1. AgMg2InSe4 [Cm, monoclinic]: HSE06 net magnetic moment μ 0.00 Bohr magnetons per atom
2. K2Cu2Te5 [Cmcm, orthorhombic]: r2SCAN net magnetic moment μ 0.00 Bohr magnetons per atom
3. Sr2Au3Zn5 [Ibam]: r2SCAN net magnetic moment μ 0.00 Bohr magnetons per atom
4. CaNi4O8 [R-3m]: r2SCAN net magnetic moment μ 0.00 Bohr magnetons per atom
5. indium gallium zinc oxide [Cm, monoclinic]: r2SCAN net magnetic moment μ 0.00 Bohr magnetons per atom
6. Ba3MgO [Pm-3m, cubic]: r2SCAN net magnetic moment μ 0.00 Bohr magnetons per atom
7. Ba2CuO2Cl [R-3m, rhombohedral]: r²SCAN+rVV10 net magnetic moment μ 0.00 Bohr magnetons per atom
8. Ti2CuSb3 [P-4m2, tetragonal]: r2SCAN (remark: the magnetic order is undecided) net magnetic moment μ 0.07 Bohr magnetons per atom
9. zinc pertechnetate [P-3m1, trigonal]: rev-vdW-DF2 net magnetic moment μ 0.00 Bohr magnetons per atom
10. gadolinium gallium garnet (Gd3Ga5O12): BEEF-vdW net magnetic moment μ 0.00 Bohr magnetons per atom
11. Sr3MgZr4(AsO4)8 [Cm, monoclinic]: r²SCANh net magnetic moment μ 0.00 Bohr magnetons per atom
12. Sc2FeSi2 [C2/m]: PBEsol net magnetic moment μ 0.00 Bohr magnetons per atom
13. Zn8Ga15BO32 [R-3m, rhombohedral]: r²SCANh net magnetic moment μ 0.00 Bohr magnetons per atom
14. CaBi6O4(PO4)4 [P-1, triclinic]: r2SCAN net magnetic moment μ 0.00 Bohr magnetons per atom
15. NdNiGe3 [Cmmm]: r2SCAN (remark: 4f moments left out) net magnetic moment μ 0.00 Bohr magnetons per atom
16. Li2InBi [Fm-3m, cubic]: r²SCAN+rVV10 net magnetic moment μ 0.00 Bohr magnetons per atom
17. 1T-rhodium ditelluride [P-3m1, trigonal]: vdW-DF-cx net magnetic moment μ 0.00 Bohr magnetons per atom
18. WCo2B4 [Immm, orthorhombic]: r2SCAN net magnetic moment μ 0.00 Bohr magnetons per atom
19. Ti4NbC3N2 [R-3m, rhombohedral]: r2SCAN net magnetic moment μ 0.00 Bohr magnetons per atom
20. MgCo4B4 [P42/nmc, tetragonal]: r2SCAN net magnetic moment μ 0.00 Bohr magnetons per atom
21. Y2IrGe [P21/m, monoclinic]: r2SCAN net magnetic moment μ 0.00 Bohr magnetons per atom
22. Cs12FeIr3F28 [Immm, orthorhombic]: r2SCAN (remark: the magnetic order is undecided) net magnetic moment μ 0.02 Bohr magnetons per atom
23. Pb2B2O5 [P1, triclinic]: r2SCAN net magnetic moment μ 0.00 Bohr magnetons per atom
24. SrPd3O4 [Pm-3n, cubic]: r2SCAN net magnetic moment μ 0.00 Bohr magnetons per atom
25. Nb2IrB2 [Pnnm, orthorhombic]: r2SCAN net magnetic moment μ 0.00 Bohr magnetons per atom
26. La7Cu16FeO32 [C2, monoclinic]: r²SCANh (remark: the magnetic order is undecided) net magnetic moment μ 0.05 Bohr magnetons per atom
27. Ti2VO6 [P42/mnm, tetragonal]: HSE06 net magnetic moment μ 0.00 Bohr magnetons per atom
28. CaCo3Si2 [Imma]: r2SCAN net magnetic moment μ 0.00 Bohr magnetons per atom
29. HfMoN [P4/nmm, tetragonal]: r2SCAN net magnetic moment μ 0.00 Bohr magnetons per atom
30. Tl6WO12 [R-3, rhombohedral]: r2SCAN net magnetic moment μ 0.00 Bohr magnetons per atom
31. GdBr2Cl [C2/m, monoclinic]: r²SCAN+rVV10 net magnetic moment μ 0.00 Bohr magnetons per atom
32. Hf12Sn3OsO32 [C2, monoclinic]: r2SCAN (remark: the magnetic order is undecided) net magnetic moment μ 0.04 Bohr magnetons per atom